Computed values

## CrMoN2 (P3m1)
PBE results
remark: doubtful
ΔEf: -0.4 eV atom⁻¹

## O6Sc2Zn3 (R3m)
PBE results
remark: doubtful: it includes the strain energy of another functional's geometry
ΔEf: -2.4 eV atom⁻¹

## AgAlSe2 (Pm)
PBE results
remark: doubtful: it includes the strain energy of another functional's geometry
ΔEf: -0.2 eV atom⁻¹

## AgInSe2 (I4/mcm)
PET-OMAD-S (machine-learned potential) results
ΔEf: -0.2 eV atom⁻¹
lab value: AgInSe2 (I-42d): formation enthalpy = -241.8 kJ/mol